Calculations on ordered Ga$_{0.5}$In$_{0.5}$P$_{0.5}$Sb$_{0.5}$ (Pmm2) (biaxially strained by +2% in the (001) plane, cell otherwise fixed) with PET-OMAD-S (machine-learned potential) (remark: without LO-TO splitting) yield a highest-frequency Γ mode without LO–TO splitting of 280 cm^-1.